First-principles data

## diffusion of the Si self-interstitial along the Σ11 (113)[1-10] symmetric tilt grain boundary in fluorite CoSi2
RPBE results
remark: not checked against measurements; the defect's lowest form includes an antisite, and might come apart
segregation energy referenced to the identical defect in bulk CoSi₂ (negative values favor segregation): -0.13 eV